First-principles data

Compound & Case & Method & Remark & Result \\
\hline
amorphous In-Ga-Zn oxide (In:Ga:Zn = 1:3:2) & O atom (bonded to 1 In, 1 Ga and 2 Zn at 1.94 to 2.30 Å), defect-free, quenched sample 5 & DFT (r2SCAN) & such values missed their lab check; a learned potential made the glass; the sign means little, as η is near 1 & electric quadrupole coupling constant C_Q of the O-17 nucleus 2.08 MHz; EFG asymmetry parameter η 0.92 \\
(31$\bar{4}$0)-plane 180° domain wall of wz-SiC & IDB* wall with one kink per 3.5 unit cells, moving by kink propagation, -4% biaxial strain in the basal plane & DFT (PBEsol) & not checked against measurements & domain wall formation energy per unit area 636.4 mJ/m²; areal energy barrier for rigid domain-wall motion by one step 335.4 mJ/m²; difference in polarization between the domains on either side of the wall 420.9 μC cm⁻² \\